| Formula | Symmetry | Case | Functional | Remark | a_iso(¹⁴N) [MHz] | ¹⁴N dipolar HFCC A_dip (A∥ = A_iso + 2A_dip) [MHz] |
|---|---|---|---|---|---|---|
| beta-Si3N4 | P63/m | vacancy of Si, charge -1, spin 1/2, about C1 symmetry, nucleus: N with 1 N at 1.50 Å and 2 Si at 1.73 to 1.77 Å, part of the defect, 4.01 Å from the atom with the most spin | r2SCAN on HSE06 geometries | in a test radical the isotropic part was over 25% off the all-electron value | -0.22 | 0.09 |
| wurtzite AlN | P63mc | vacancy of Al, charge -2, spin 1/2, about Cs symmetry, nucleus: N with 4 Al at 1.89 to 1.90 Å, 2.89 Å from the atom with the most spin, mean of 2 alike | r2SCAN on HSE06 geometries | in a test radical the isotropic part was over 25% off the all-electron value | 4.39 | 2.19 |